Simulation summary

Crystal & Space group & System & Method & Remark & Result \\
\hline
hexagonal Be₂Hf & P6/mmm, no. 191 & +2.25% strain along the [112̄0] axis, no transverse cell relaxation & MS0 & - & theoretical energy band gap 0.00 eV \\
triclinic TlC₄O₂F₂ & P1̄, no. 2 & [010] axis strained uniaxially by +0.75% & r²SCAN & - & electron band mass 1.15 m_e \\
tetragonal Zn₂InSb₂ & I4/mmm, no. 139 & - & PBEsol & without LO-TO splitting & highest phonon wavenumber at q = 0 (without LO–TO splitting) 170 cm^-1 \\
orthorhombic IrCo₆Ni₅ & Cmmm, no. 65 & - & PBEsol & - & formation energy 0.02 eV atom⁻¹ \\
NaLiMnS2 & Cm & - & HSE06 & - & bulk modulus 39 GPa \\
monoclinic Ir₂Ni₂Ge₃Si & Pm, no. 6 & biaxially strained by +3% in the (010) plane & LDA & - & volume per atom 14.1 Å³ per atom \\
hexagonal TiMo₂TaS₈ & P6̄m2, no. 187 & [11̄00] axis strained uniaxially by -0.8% & GFN1-xTB (tight binding) & doubtful: it relaxed to a cell whose proportions differ from the given one's by over 8% & D(E) averaged from about 0.4 eV below to about 0.4 eV above E_F 0.454 states/eV per atom; E_strain 0.420 meV/atom; σ_uniaxial (tensile > 0) -1.028 GPa \\
rhombohedral MgLa₂PbO₆ & R3̄, no. 148 & - & PBEsol & - & formation energy -2.61 eV atom⁻¹ \\
orthorhombic WMn₂B₄ & Immm, no. 71 & - & LDA & - & total magnetic moment per atom 0.46 μ_B/atom \\
rhombohedral HfV₃O₆ & R3̄, no. 148 & biaxially strained by -2.4% in the (0001) plane & HSE06 & - & a-axis lattice constant 7.553 angstrom; c lattice constant 13.85 angstrom; density 6.221 g/cm^3; average nearest-neighbor distance ⟨d_NN⟩ 1.889 angstrom; shortest V–neighbor distance in the first coordination shell 1.851 angstrom; maximum first-shell bond length around vanadium 2.203 angstrom \\
tetragonal V₃HfCN₃ & P4/mmm, no. 123 & fixed Ti₃HfCN₃ cell & r²SCAN & - & D(E) averaged from about 0.2 eV below to about 0.2 eV above E_F 0.876 states/eV per atom; DOS spin polarization near E_F 75.30 %; largest on-site spin moment 1.675 μ_B \\
tetragonal Na₂MnSiSe₄ & P4̄, no. 81 & - & PBEsol+DMFT & - & largest persistent d-electron local moment in the paramagnet 4.755 μ_B; largest unscreened (instantaneous) d-shell local moment 4.781 μ_B \\